Computed values

PET-OMat-S (machine-learned potential) predicts that YFeB2O6 [R-3, no. 148] (remark: not the ground state) has a bulk modulus of 149 GPa.
PBEsol predicts that SrNi2Al [R-3m, no. 166] has a bulk modulus of 70 GPa.
r2SCAN+SOC gives TaPt2 [Cmcm] an energy of formation of -0.79 eV per atom.
PBEsol predicts that Sr2NaO2Br [R-3m, no. 166] (remark: without LO-TO splitting) has a top optical phonon of 451 cm⁻¹.